Relaxed structures from a DFT study of O on C's site at the single Shockley stacking fault (3,1) on (0001) in SiC (P63mc); 4H polytype

They can include metastable forms, forms that only their symmetry keeps from distorting, and reference structures, such as a clean host or a free molecule. Many lattices were held, and may come from another functional. Learned potentials proposed many of the starting structures, and made any amorphous part.

A periodic cell with the fault and a point defect at one site (143 C, 1 O and 144 Si atoms), relaxed in r2SCAN:
288
Lattice="9.2277 -5.3276 0 0 10.6552 0 -1.538 -0.8879 30.2142" pbc="T T T"
Si 7.687 -2.666 0
Si 3.073 -0.002 0
Si 6.149 -0.002 0
Si 9.225 -0.002 0.001
Si 1.535 2.661 0
Si 4.611 2.662 0
Si 7.687 2.662 0.001
Si 3.073 5.325 0
Si 6.149 5.325 0.001
Si 9.225 5.325 0
Si 1.535 7.989 0
Si 4.611 7.989 0.001
C 4.617 -2.663 1.894
C 7.693 -2.663 1.893
C 0.003 0.001 1.893
C 3.079 0.001 1.893
C 6.155 0.001 1.893
C 1.541 2.665 1.893
C 4.617 2.665 1.894
C 7.693 2.665 1.894
C 0.003 5.329 1.894
C 3.079 5.329 1.893
C 6.155 5.329 1.894
C 1.541 7.993 1.893
Si 7.694 -4.438 2.517
Si 3.08 -1.774 2.517
Si 6.156 -1.774 2.517
Si 1.542 0.889 2.517
Si 4.618 0.889 2.517
Si 7.694 0.89 2.518
Si 0.004 3.553 2.517
Si 3.08 3.553 2.517
Si 6.156 3.553 2.518
Si 1.542 6.217 2.517
Si 4.618 6.217 2.517
Si 0.004 8.881 2.517
C 7.7 -4.435 4.404
C 3.086 -1.771 4.404
C 6.162 -1.771 4.404
C 1.548 0.893 4.405
C 4.624 0.893 4.404
C 7.7 0.893 4.405
C 0.01 3.556 4.404
C 3.086 3.557 4.404
C 6.162 3.557 4.405
C 1.548 6.221 4.404
C 4.624 6.22 4.404
C 0.01 8.885 4.404
Si 6.164 -3.547 5.035
Si 1.549 -0.882 5.036
Si 4.625 -0.883 5.035
Si 7.701 -0.883 5.035
Si 0.011 1.781 5.036
Si 3.087 1.781 5.035
Si 6.163 1.781 5.035
Si 1.549 4.445 5.035
Si 4.625 4.445 5.035
Si 7.701 4.446 5.036
Si 0.011 7.11 5.035
Si 3.087 7.109 5.035
C 6.171 -3.544 6.928
C 1.555 -0.879 6.929
C 4.63 -0.88 6.928
C 7.707 -0.879 6.928
C 0.017 1.784 6.929
C 3.092 1.784 6.928
C 6.168 1.784 6.928
C 1.554 4.449 6.928
C 4.63 4.448 6.928
C 7.707 4.449 6.929
C 0.017 7.115 6.928
C 3.093 7.113 6.928
Si 7.709 -4.431 7.556
Si 3.093 -1.766 7.553
Si 6.17 -1.768 7.55
Si 1.555 0.897 7.554
Si 4.631 0.896 7.552
Si 7.709 0.898 7.55
Si 0.018 3.56 7.553
Si 3.092 3.561 7.552
Si 6.17 3.561 7.552
Si 1.555 6.226 7.55
Si 4.633 6.225 7.55
Si 0.018 8.891 7.556
C 7.716 -4.429 9.446
C 3.096 -1.763 9.44
C 6.175 -1.766 9.435
C 1.561 0.901 9.442
C 4.636 0.898 9.439
C 7.715 0.901 9.435
C 0.022 3.562 9.441
C 3.097 3.564 9.439
C 6.175 3.565 9.438
C 1.559 6.229 9.435
C 4.639 6.23 9.435
C 0.023 8.896 9.446
Si 7.712 -2.652 10.073
Si 4.636 -2.648 10.067
Si 0.03 0.017 10.086
Si 3.097 0.013 10.074
Si 6.179 0.011 10.062
Si 1.561 2.674 10.074
Si 4.638 2.677 10.065
Si 7.714 2.677 10.07
Si 0.025 5.338 10.067
Si 3.1 5.345 10.061
Si 6.177 5.341 10.07
Si 1.56 8.003 10.073
C 6.189 0.012 11.947
C 3.105 5.352 11.947
C 7.713 -2.65 11.968
C 4.638 -2.642 11.959
C 0.042 0.024 11.992
C 3.103 0.015 11.97
C 1.565 2.679 11.97
C 4.641 2.679 11.955
C 7.718 2.68 11.964
C 0.031 5.337 11.959
C 6.181 5.344 11.964
C 1.562 8.004 11.968
Si 7.719 -4.425 12.596
Si 3.099 -1.761 12.59
Si 6.175 -1.757 12.586
Si 1.591 0.918 12.637
Si 4.651 0.897 12.566
Si 7.724 0.899 12.576
Si 0.025 3.563 12.59
Si 3.103 3.578 12.566
Si 6.177 3.566 12.583
Si 1.567 6.225 12.586
Si 4.641 6.239 12.576
Si 0.028 8.896 12.596
C 4.687 0.883 14.433
C 3.109 3.617 14.433
C 7.72 -4.426 14.485
C 3.092 -1.763 14.481
C 6.169 -1.755 14.48
C 7.736 0.895 14.459
C 0.02 3.559 14.481
C 6.173 3.563 14.472
C 1.565 6.219 14.48
C 4.643 6.251 14.459
C 0.027 8.898 14.485
C 1.634 0.943 14.565
Si 6.173 -3.529 15.099
Si 1.567 -0.867 15.123
Si 4.622 -0.866 15.095
Si 7.709 -0.877 15.099
Si 0.033 1.789 15.123
Si 6.204 1.773 15.078
Si 3.28 1.893 15.122
Si 1.562 4.435 15.094
Si 7.708 4.45 15.102
Si 4.639 4.486 15.078
Si 0.031 7.11 15.099
Si 3.095 7.114 15.099
C 6.123 -3.527 16.988
C 1.49 -0.951 17.008
C 7.673 -0.893 16.991
C 4.554 -0.832 16.998
C -0.078 1.765 17.008
C 6.213 1.759 16.96
C 1.557 4.359 16.997
C 7.676 4.431 16.99
C 4.63 4.5 16.96
C 0.007 7.066 16.988
C 3.063 7.091 16.991
O 2.559 1.477 17.385
Si 4.651 2.685 17.39
Si 4.583 -2.655 17.623
Si 7.64 -2.661 17.627
Si -0.033 -0.02 17.633
Si 6.136 0.008 17.618
Si 7.7 2.65 17.618
Si -0.008 5.295 17.623
Si 3.075 5.309 17.618
Si 6.146 5.343 17.618
Si 1.516 7.946 17.627
Si 2.963 -0.114 17.723
Si 1.383 2.623 17.723
C 4.559 2.632 19.396
C 4.588 -2.677 19.516
C 7.655 -2.676 19.523
C -0.023 -0.014 19.527
C 6.125 -0.016 19.509
C 7.667 2.65 19.508
C -0.025 5.311 19.516
C 3.05 5.312 19.509
C 6.129 5.314 19.508
C 1.51 7.966 19.523
C 3.047 -0.051 19.568
C 1.48 2.663 19.568
Si 6.121 -3.569 20.147
Si 7.663 -0.9 20.147
Si 3.048 1.759 20.124
Si 6.107 1.768 20.1
Si 4.585 4.404 20.1
Si 7.663 4.423 20.143
Si -0.029 7.085 20.147
Si 3.053 7.085 20.147
Si 1.501 -0.92 20.173
Si 4.598 -0.911 20.164
Si -0.046 1.759 20.173
Si 1.51 4.437 20.163
C 6.127 -3.567 22.039
C 4.597 -0.904 22.048
C 7.667 -0.9 22.04
C 3.055 1.764 22.025
C 6.12 1.767 22.011
C 1.515 4.433 22.048
C 4.59 4.417 22.011
C 7.666 4.426 22.036
C -0.026 7.089 22.039
C 3.055 7.09 22.04
C 1.509 -0.906 22.055
C -0.029 1.76 22.055
Si 4.593 -2.679 22.668
Si 7.663 -2.676 22.669
Si -0.028 -0.016 22.673
Si 3.055 -0.012 22.661
Si 6.13 -0.007 22.658
Si 7.661 2.649 22.653
Si 1.517 2.651 22.661
Si 4.591 2.65 22.652
Si -0.023 5.316 22.668
Si 3.059 5.312 22.658
Si 6.125 5.309 22.653
Si 1.514 7.973 22.669
C 3.059 -0.009 24.548
C 6.135 -0.006 24.546
C 1.522 2.653 24.548
C 4.596 2.653 24.542
C 7.67 2.652 24.544
C 3.063 5.316 24.546
C 6.132 5.316 24.543
C 4.596 -2.675 24.553
C 7.67 -2.673 24.553
C -0.02 -0.012 24.555
C -0.018 5.317 24.553
C 1.52 7.978 24.553
Si 7.67 -4.45 25.18
Si 3.059 -1.785 25.18
Si 6.134 -1.783 25.181
Si 1.521 0.878 25.181
Si 4.598 0.88 25.178
Si 7.673 0.879 25.18
Si -0.016 3.541 25.181
Si 3.061 3.541 25.178
Si 6.134 3.541 25.177
Si 1.524 6.203 25.181
Si 4.598 6.205 25.18
Si -0.018 8.867 25.18
C 7.677 -4.446 27.073
C 3.065 -1.782 27.073
C 6.14 -1.781 27.073
C 1.527 0.881 27.073
C 4.603 0.882 27.072
C 7.679 0.882 27.073
C -0.011 3.544 27.073
C 3.066 3.545 27.072
C 6.141 3.545 27.071
C 1.528 6.208 27.074
C 4.603 6.209 27.073
C -0.012 8.871 27.073
Si 4.604 -2.67 27.697
Si 7.679 -2.67 27.697
Si -0.011 -0.006 27.696
Si 3.066 -0.006 27.697
Si 6.142 -0.005 27.697
Si 1.528 2.658 27.697
Si 4.604 2.658 27.696
Si 7.679 2.657 27.697
Si -0.01 5.321 27.697
Si 3.067 5.321 27.697
Si 6.141 5.321 27.697
Si 1.528 7.985 27.697
C 4.61 -2.667 29.584
C 7.686 -2.667 29.584
C -0.004 -0.003 29.583
C 3.072 -0.003 29.583
C 6.148 -0.002 29.584
C 1.534 2.661 29.584
C 4.61 2.661 29.583
C 7.685 2.661 29.584
C -0.004 5.325 29.584
C 3.072 5.324 29.584
C 6.148 5.324 29.584
C 1.534 7.988 29.583

A periodic cell with the fault and a point defect at one site (143 C, 1 O and 144 Si atoms), relaxed in r2SCAN:
288
Lattice="9.2277 -5.3276 0 0 10.6552 0 -1.538 -0.8879 30.2142" pbc="T T T"
Si 4.615 -2.665 0.001
Si 7.691 -2.665 0
Si 0.001 -0.001 0
Si 3.077 -0.001 0
Si 6.153 -0.001 0.001
Si 1.539 2.663 0
Si 4.615 2.663 0.001
Si 7.691 2.663 0.001
Si 0.001 5.327 0
Si 3.077 5.327 0.001
Si 6.153 5.327 0
Si 1.539 7.99 0.001
C 4.618 -2.666 1.896
C 7.694 -2.666 1.895
C 0.004 -0.002 1.895
C 3.08 -0.002 1.895
C 6.156 -0.002 1.895
C 1.542 2.662 1.895
C 4.617 2.662 1.896
C 7.694 2.662 1.895
C 0.004 5.325 1.895
C 3.08 5.326 1.895
C 6.156 5.326 1.895
C 1.542 7.989 1.895
Si 7.694 -4.442 2.518
Si 3.08 -1.778 2.518
Si 6.156 -1.778 2.518
Si 1.542 0.886 2.518
Si 4.618 0.885 2.518
Si 7.694 0.885 2.518
Si 0.004 3.549 2.518
Si 3.08 3.549 2.518
Si 6.156 3.55 2.518
Si 1.542 6.213 2.518
Si 4.618 6.213 2.518
Si 0.004 8.877 2.518
C 7.696 -4.443 4.407
C 3.082 -1.779 4.406
C 6.159 -1.78 4.407
C 1.544 0.884 4.407
C 4.62 0.884 4.406
C 7.697 0.884 4.407
C 0.007 3.548 4.407
C 3.082 3.548 4.407
C 6.158 3.548 4.407
C 1.544 6.212 4.407
C 4.621 6.211 4.407
C 0.006 8.876 4.407
Si 6.159 -3.556 5.037
Si 1.545 -0.892 5.036
Si 4.621 -0.892 5.036
Si 7.697 -0.892 5.037
Si 0.007 1.772 5.037
Si 3.083 1.772 5.036
Si 6.159 1.772 5.036
Si 1.545 4.435 5.037
Si 4.62 4.435 5.037
Si 7.697 4.436 5.037
Si 0.007 7.101 5.037
Si 3.083 7.099 5.036
C 6.162 -3.558 6.933
C 1.547 -0.893 6.931
C 4.623 -0.893 6.93
C 7.7 -0.893 6.933
C 0.009 1.771 6.933
C 3.085 1.771 6.931
C 6.161 1.771 6.929
C 1.547 4.434 6.933
C 4.621 4.433 6.932
C 7.698 4.435 6.932
C 0.009 7.1 6.932
C 3.085 7.098 6.929
Si 7.7 -4.445 7.557
Si 3.085 -1.782 7.551
Si 6.162 -1.781 7.555
Si 1.548 0.882 7.55
Si 4.624 0.883 7.551
Si 7.699 0.884 7.553
Si 0.01 3.546 7.557
Si 3.084 3.546 7.556
Si 6.161 3.546 7.554
Si 1.547 6.211 7.554
Si 4.622 6.209 7.553
Si 0.009 8.876 7.556
C 7.703 -4.447 9.449
C 3.088 -1.785 9.439
C 6.163 -1.783 9.442
C 1.552 0.879 9.441
C 4.627 0.882 9.44
C 7.702 0.884 9.438
C 0.013 3.544 9.449
C 3.084 3.543 9.448
C 6.162 3.545 9.442
C 1.549 6.21 9.441
C 4.623 6.207 9.438
C 0.011 8.877 9.448
Si 4.626 -2.674 10.07
Si 7.699 -2.67 10.08
Si 0.016 -0.003 10.077
Si 3.094 -0.01 10.061
Si 6.167 -0.005 10.07
Si 1.549 2.651 10.077
Si 4.626 2.658 10.073
Si 7.7 2.658 10.075
Si 0.01 5.324 10.074
Si 3.086 5.322 10.075
Si 6.159 5.321 10.074
Si 1.549 7.984 10.073
C 4.625 -2.676 11.96
C 7.7 -2.67 11.972
C 0.029 0.002 11.993
C 3.1 -0.014 11.96
C 6.168 -0.004 11.96
C 1.551 2.637 11.993
C 4.625 2.657 11.966
C 7.701 2.661 11.968
C 0.009 5.323 11.962
C 3.084 5.319 11.968
C 6.16 5.322 11.962
C 1.549 7.985 11.966
Si 1.578 0.865 12.535
Si 7.695 -4.448 12.594
Si 3.094 -1.794 12.585
Si 6.154 -1.777 12.591
Si 4.639 0.881 12.585
Si 7.701 0.883 12.6
Si 3.088 3.547 12.59
Si 0.009 3.552 12.593
Si 6.164 3.551 12.595
Si 1.544 6.205 12.595
Si 4.623 6.208 12.6
Si 0.009 8.871 12.59
O 1.777 0.75 14.373
C 7.648 -4.479 14.452
C 3.086 -1.782 14.471
C 6.133 -1.766 14.463
C 4.624 0.882 14.471
C 7.688 0.898 14.483
C 3.061 3.523 14.473
C 6.149 3.55 14.478
C 0.013 3.608 14.451
C 1.538 6.218 14.478
C 4.604 6.212 14.483
C 0.016 8.906 14.473
Si 6.164 -3.53 15.125
Si 1.565 -0.958 15.109
Si 4.62 -0.891 15.099
Si 7.676 -0.911 15.125
Si 3.148 1.786 15.108
Si 6.159 1.782 15.107
Si 1.538 4.444 15.1
Si 4.614 4.436 15.109
Si 7.686 4.437 15.099
Si 0.003 7.106 15.109
Si 3.074 7.093 15.107
Si -0.463 2.044 15.293
C 6.121 -3.558 17.009
C 1.535 -0.864 16.963
C 4.609 -0.885 16.989
C 7.68 -0.858 17.009
C 3.053 1.765 16.962
C 6.141 1.783 16.99
C 1.529 4.44 16.988
C 4.602 4.44 16.99
C 7.685 4.447 16.987
C -0.007 7.113 16.99
C 3.065 7.108 16.99
C 0.004 1.773 17.052
Si 4.601 -2.665 17.629
Si 7.665 -2.65 17.594
Si -0.005 0.006 17.625
Si 3.072 0.001 17.621
Si 6.147 0.012 17.629
Si 1.53 2.664 17.624
Si 4.605 2.668 17.607
Si 7.681 2.668 17.621
Si -0.012 5.337 17.627
Si 3.067 5.332 17.621
Si 6.138 5.332 17.626
Si 1.53 7.996 17.607
C 4.601 -2.656 19.519
C 7.671 -2.653 19.515
C -0.009 0.001 19.514
C 3.065 0.006 19.51
C 6.138 0.007 19.519
C 1.532 2.67 19.514
C 4.599 2.666 19.504
C 7.679 2.668 19.513
C -0.006 5.333 19.518
C 3.067 5.334 19.513
C 6.144 5.33 19.518
C 1.528 8.003 19.504
Si 6.144 -3.544 20.144
Si 1.528 -0.881 20.143
Si 4.604 -0.882 20.146
Si 7.679 -0.885 20.144
Si -0.017 1.785 20.136
Si 3.065 1.781 20.143
Si 6.14 1.781 20.141
Si 1.53 4.445 20.145
Si 4.604 4.444 20.141
Si 7.681 4.443 20.145
Si -0.009 7.109 20.141
Si 3.066 7.111 20.141
C 6.142 -3.549 22.039
C 1.532 -0.884 22.036
C 4.606 -0.883 22.039
C 7.683 -0.881 22.039
C -0.008 1.78 22.034
C 3.069 1.779 22.036
C 6.143 1.782 22.036
C 1.531 4.444 22.038
C 4.606 4.442 22.035
C 7.683 4.444 22.038
C -0.006 7.109 22.035
C 3.067 7.108 22.036
Si 4.606 -2.661 22.661
Si 7.682 -2.659 22.659
Si -0.007 0.005 22.659
Si 3.069 0.004 22.662
Si 6.145 0.005 22.661
Si 1.53 2.667 22.659
Si 4.607 2.668 22.661
Si 7.683 2.668 22.66
Si -0.007 5.332 22.661
Si 3.069 5.331 22.66
Si 6.144 5.331 22.66
Si 1.531 7.996 22.661
C 4.608 -2.661 24.55
C 7.685 -2.661 24.548
C -0.005 0.003 24.548
C 3.07 0.003 24.55
C 6.146 0.003 24.549
C 1.533 2.666 24.548
C 4.608 2.666 24.549
C 7.685 2.666 24.549
C -0.005 5.331 24.549
C 3.071 5.33 24.549
C 6.147 5.329 24.549
C 1.533 7.994 24.549
Si 7.685 -4.437 25.178
Si 3.071 -1.773 25.179
Si 6.147 -1.773 25.178
Si 1.533 0.89 25.179
Si 4.609 0.89 25.179
Si 7.685 0.89 25.179
Si -0.005 3.554 25.178
Si 3.071 3.554 25.179
Si 6.147 3.554 25.179
Si 1.534 6.218 25.179
Si 4.609 6.218 25.179
Si -0.005 8.882 25.179
C 7.688 -4.439 27.073
C 3.074 -1.775 27.074
C 6.15 -1.775 27.074
C 1.536 0.889 27.074
C 4.612 0.889 27.074
C 7.688 0.889 27.074
C -0.002 3.553 27.073
C 3.074 3.553 27.074
C 6.15 3.553 27.074
C 1.536 6.217 27.074
C 4.612 6.217 27.074
C -0.002 8.88 27.074
Si 4.612 -2.663 27.696
Si 7.688 -2.663 27.696
Si -0.002 0.001 27.696
Si 3.074 0.001 27.696
Si 6.15 0.001 27.696
Si 1.536 2.665 27.696
Si 4.612 2.665 27.696
Si 7.688 2.664 27.696
Si -0.002 5.328 27.696
Si 3.074 5.329 27.696
Si 6.15 5.328 27.696
Si 1.536 7.992 27.696
C 4.615 -2.664 29.585
C 7.69 -2.664 29.585
C 0.001 -0.001 29.585
C 3.077 -0.001 29.585
C 6.152 -0.001 29.585
C 1.539 2.663 29.585
C 4.615 2.663 29.585
C 7.691 2.663 29.585
C 0.001 5.327 29.585
C 3.077 5.327 29.585
C 6.153 5.327 29.585
C 1.539 7.991 29.585

A periodic cell with the fault and a point defect at one site (143 C, 1 O and 144 Si atoms), relaxed in r2SCAN:
288
Lattice="9.2277 -5.3276 0 0 10.6552 0 -1.538 -0.8879 30.2142" pbc="T T T"
Si 4.614 -2.663 -0.003
Si 7.69 -2.663 -0.003
Si 0.001 0 -0.003
Si 3.077 0 -0.003
Si 6.153 0 -0.003
Si 1.539 2.664 -0.003
Si 4.615 2.664 -0.003
Si 7.69 2.664 -0.003
Si 0.001 5.328 -0.002
Si 3.077 5.328 -0.002
Si 6.153 5.328 -0.003
Si 1.539 7.992 -0.003
C 4.614 -2.66 1.892
C 7.69 -2.661 1.892
C 0.001 0.003 1.892
C 3.077 0.003 1.892
C 6.153 0.003 1.892
C 1.539 2.667 1.892
C 4.615 2.667 1.892
C 7.691 2.667 1.892
C 0.001 5.331 1.893
C 3.077 5.331 1.892
C 6.153 5.331 1.892
C 1.539 7.995 1.892
Si 7.691 -4.436 2.515
Si 3.077 -1.772 2.515
Si 6.152 -1.772 2.515
Si 1.539 0.892 2.515
Si 4.615 0.891 2.515
Si 7.691 0.892 2.515
Si 0.001 3.555 2.515
Si 3.077 3.555 2.515
Si 6.153 3.555 2.515
Si 1.539 6.219 2.515
Si 4.615 6.219 2.515
Si 0.001 8.883 2.515
C 7.69 -4.434 4.403
C 3.076 -1.769 4.404
C 6.152 -1.77 4.404
C 1.539 0.894 4.404
C 4.614 0.894 4.403
C 7.69 0.895 4.404
C 0.001 3.558 4.403
C 3.076 3.558 4.403
C 6.153 3.558 4.404
C 1.539 6.222 4.404
C 4.615 6.222 4.404
C 0.001 8.886 4.404
Si 6.153 -3.545 5.034
Si 1.538 -0.881 5.034
Si 4.614 -0.881 5.034
Si 7.69 -0.881 5.033
Si 0 1.783 5.033
Si 3.077 1.783 5.033
Si 6.152 1.782 5.034
Si 1.539 4.447 5.033
Si 4.615 4.446 5.032
Si 7.691 4.446 5.034
Si 0 7.111 5.034
Si 3.077 7.111 5.034
C 6.154 -3.543 6.929
C 1.538 -0.879 6.93
C 4.614 -0.879 6.929
C 7.69 -0.879 6.926
C 0 1.785 6.928
C 3.076 1.785 6.927
C 6.15 1.784 6.929
C 1.538 4.449 6.927
C 4.615 4.449 6.926
C 7.69 4.448 6.929
C 0 7.114 6.93
C 3.077 7.114 6.93
Si 1.538 0.898 7.547
Si 7.689 0.897 7.55
Si -0.001 3.562 7.548
Si 3.077 3.562 7.548
Si 4.615 6.225 7.55
Si 7.692 -4.431 7.553
Si 3.076 -1.765 7.554
Si 6.153 -1.767 7.551
Si 4.612 0.897 7.553
Si 6.151 3.561 7.551
Si 1.538 6.226 7.552
Si 0 8.89 7.554
C 7.693 -4.43 9.445
C 3.075 -1.762 9.447
C 6.152 -1.765 9.438
C 1.538 0.903 9.438
C 4.61 0.898 9.445
C 7.687 0.899 9.435
C -0.002 3.565 9.436
C 3.078 3.565 9.436
C 6.152 3.563 9.438
C 1.538 6.228 9.439
C 4.617 6.227 9.435
C 0.001 8.893 9.446
Si 4.616 -2.655 10.07
Si 7.689 -2.651 10.07
Si 0.006 0.015 10.074
Si 3.07 0.015 10.074
Si 6.152 0.01 10.071
Si 1.538 2.684 10.058
Si 4.615 2.676 10.07
Si 7.688 2.673 10.071
Si -0.003 5.342 10.067
Si 3.079 5.342 10.067
Si 6.152 5.338 10.071
Si 1.538 8.002 10.076
C 4.615 -2.654 11.959
C 7.69 -2.652 11.963
C 0.016 0.023 11.99
C 3.06 0.023 11.99
C 6.148 0.01 11.964
C 1.538 2.69 11.957
C 4.614 2.676 11.963
C 7.689 2.673 11.959
C -0.005 5.342 11.957
C 3.081 5.342 11.957
C 6.155 5.338 11.964
C 1.538 8.002 11.969
Si 1.538 0.933 12.532
Si 7.687 -4.429 12.587
Si 3.081 -1.769 12.59
Si 6.146 -1.767 12.592
Si 4.616 0.899 12.587
Si 7.688 0.898 12.597
Si -0.006 3.575 12.581
Si 3.082 3.575 12.582
Si 6.158 3.561 12.592
Si 1.538 6.217 12.588
Si 4.616 6.226 12.596
Si -0.005 8.887 12.591
C 3.131 -1.794 14.448
O 1.538 1.164 14.369
C -0.055 8.862 14.449
C 7.72 -4.44 14.47
C 6.154 -1.778 14.475
C 4.582 0.888 14.47
C 7.682 0.88 14.48
C 6.149 3.549 14.475
C 0 3.563 14.468
C 3.076 3.562 14.468
C 1.538 6.193 14.46
C 4.622 6.208 14.48
Si 6.155 -3.551 15.106
Si 4.617 -0.891 15.097
Si 7.68 -0.886 15.104
Si -0.048 1.833 15.106
Si 3.121 1.832 15.105
Si 6.149 1.777 15.106
Si 1.538 4.446 15.096
Si 4.623 4.442 15.104
Si 7.686 4.436 15.096
Si 0.026 7.102 15.122
Si 3.05 7.102 15.122
Si 1.539 -1.424 15.29
C 6.157 -3.563 16.987
C 1.537 -0.884 17.049
C 4.61 -0.897 16.985
C 7.689 -0.901 16.987
C 0.02 1.76 16.96
C 3.055 1.76 16.959
C 6.147 1.765 16.987
C 1.538 4.433 16.986
C 4.615 4.426 16.987
C 7.694 4.431 16.984
C -0.021 7.079 17.006
C 3.097 7.079 17.006
Si 4.617 -2.68 17.623
Si 7.69 -2.674 17.604
Si 0.003 -0.008 17.622
Si 3.073 -0.008 17.621
Si 6.151 -0.011 17.618
Si 7.687 2.649 17.623
Si 1.538 2.659 17.618
Si 4.614 2.653 17.604
Si -0.007 5.316 17.626
Si 3.084 5.316 17.626
Si 6.151 5.317 17.618
Si 1.538 7.962 17.592
C 4.616 -2.673 19.515
C 7.695 -2.678 19.501
C -0.003 -0.009 19.511
C 3.079 -0.009 19.511
C 6.153 -0.012 19.51
C 4.609 2.649 19.501
C 1.538 2.65 19.507
C 7.688 2.655 19.515
C 0.001 5.312 19.516
C 3.075 5.312 19.517
C 6.151 5.316 19.51
C 1.538 7.969 19.513
Si 6.153 -3.563 20.137
Si 1.538 -0.908 20.133
Si 4.615 -0.898 20.142
Si 7.691 -0.901 20.138
Si 0.001 1.763 20.14
Si 3.075 1.763 20.14
Si 6.151 1.765 20.138
Si 1.538 4.428 20.143
Si 4.613 4.427 20.138
Si 7.688 4.43 20.142
Si 0.003 7.092 20.141
Si 3.073 7.092 20.141
C 6.154 -3.561 22.032
C 1.538 -0.897 22.031
C 4.614 -0.896 22.035
C 7.689 -0.898 22.033
C 0.001 1.768 22.033
C 3.076 1.768 22.033
C 6.15 1.767 22.032
C 1.538 4.43 22.036
C 4.615 4.429 22.033
C 7.69 4.431 22.035
C -0.002 7.093 22.036
C 3.079 7.093 22.036
Si 4.615 -2.673 22.657
Si 7.69 -2.672 22.658
Si 0.002 -0.009 22.656
Si 3.075 -0.009 22.656
Si 6.152 -0.009 22.657
Si 1.538 2.656 22.659
Si 4.614 2.655 22.658
Si 7.69 2.655 22.657
Si -0.001 5.319 22.658
Si 3.077 5.319 22.658
Si 6.153 5.319 22.657
Si 1.538 7.982 22.656
C 4.615 -2.67 24.546
C 7.69 -2.67 24.546
C 0.001 -0.006 24.545
C 3.076 -0.006 24.545
C 6.153 -0.006 24.545
C 1.538 2.657 24.547
C 4.614 2.657 24.546
C 7.689 2.658 24.546
C 0 5.321 24.546
C 3.077 5.321 24.546
C 6.152 5.322 24.546
C 1.538 7.985 24.545
Si 7.69 -4.446 25.176
Si 3.076 -1.782 25.175
Si 6.152 -1.781 25.176
Si 1.538 0.882 25.176
Si 4.614 0.882 25.175
Si 7.69 0.882 25.176
Si 0 3.546 25.176
Si 3.076 3.546 25.176
Si 6.152 3.546 25.176
Si 1.538 6.21 25.175
Si 4.614 6.21 25.176
Si 0 8.874 25.175
C 7.69 -4.443 27.071
C 3.076 -1.779 27.07
C 6.153 -1.779 27.071
C 1.539 0.885 27.071
C 4.614 0.884 27.07
C 7.69 0.885 27.071
C 0.001 3.548 27.071
C 3.076 3.549 27.071
C 6.152 3.549 27.071
C 1.539 6.212 27.07
C 4.614 6.212 27.071
C 0 8.876 27.07
Si 4.614 -2.666 27.693
Si 7.691 -2.667 27.693
Si 0.001 -0.003 27.693
Si 3.077 -0.003 27.693
Si 6.152 -0.003 27.693
Si 1.539 2.661 27.693
Si 4.614 2.661 27.693
Si 7.69 2.661 27.693
Si 0.001 5.325 27.693
Si 3.076 5.325 27.693
Si 6.152 5.325 27.693
Si 1.539 7.989 27.693
C 4.615 -2.664 29.582
C 7.69 -2.664 29.582
C 0.001 0 29.582
C 3.077 0 29.582
C 6.152 0 29.582
C 1.539 2.664 29.582
C 4.615 2.664 29.582
C 7.69 2.664 29.582
C 0.001 5.328 29.582
C 3.077 5.328 29.582
C 6.153 5.328 29.582
C 1.539 7.991 29.582
